GaAlIn8P4Sb6 in C2; PBEsol (remark: doubtful: it relaxed to a cell whose proportions differ from the given one's by over 8%); energy of mixing ΔE_mix (reference states: In4AlP2Sb3 and In4GaP2Sb3, both in space group Imm2) 0.340 meV/atom